Task: estimate the DFT-LDA result for CeFeGe3 (I4mm) (+2% uniaxial strain along [001]).
Answer: energy relative to the unstrained cell 2.626 meV/atom and uniaxial stress, positive in tension 2.945 GPa

Q: What does DFT (PBEsol) give for ErNbAl4 (F-43m, No. 216)?
A: The volume is 17.4 Å³/atom.